gaseous [Pb(OEt)2]2 by PBE0-D3(BJ) => d_min(Pb-O), central atom to ligand 2.100 Å, max. Pb-O bond length (central atom to ligand) 2.279 Å, intrinsic atomic orbital (IAO) charge of the central Pb atom 0.97 e, Q_Bader of the central Pb 1.30 e, spacing between the two central atoms 3.652 Å